* orthorhombic MgGa2GeN4 (Pmn21): r²SCAN bulk modulus K 180 GPa
* K15NaNi8O16 (P4/mmm): r2SCAN+U bulk modulus K 34 GPa
* Rh3Cu2Al5 (R-3m): r²SCAN bulk modulus K 180 GPa
* NF3·HF (Cm): r2SCAN+rVV10 bulk modulus K 9 GPa
* MgSc3CrZr3N8 (Pmmm): r²SCAN bulk modulus K 229 GPa
* triclinic YTiO3 (P-1): r2SCAN+U bulk modulus K 164 GPa [expt.: YTiO3 (GdFeO3-type perovskite, Pnma): bulk modulus = 163 GPa (isothermal, from high-pressure compression)]
* tetragonal Ti2Nb3Cu2 (I4/mmm): r²SCAN bulk modulus K 154 GPa
* tetragonal MgAgAu14 (P4/mmm): r2SCAN+rVV10 bulk modulus K 156 GPa